Calculated properties

## Ti8C5 (R-3m), -1.5% biaxial strain in the (0001) plane
DFT-PBE results
ε⊥ (normal to the (0001) plane): 0.807 %

## TaNi6Al (P63/mmc)
DFT-PBE results
net magnetic moment μ: 0.0 μB/atom

## CsRbPb2Sn2O7 (P3)
HSE06@PBE results
calculated Eg (direct): 4.056 eV

## MgSnN2 (R3m)
revPBE+D3(BJ) results
formation energy from the elements: -0.4 eV/atom